{"compound": "Sc4N2Te3", "space_group": "No. 62", "method": "r²SCAN", "energy above the convex hull [meV per atom]": 113, "atomisation energy per atom [eV per atom]": 5.27, "calculated density [g/cm³]": 4.81, "heat of formation with spin-orbit effects included [eV per atom]": -1.652}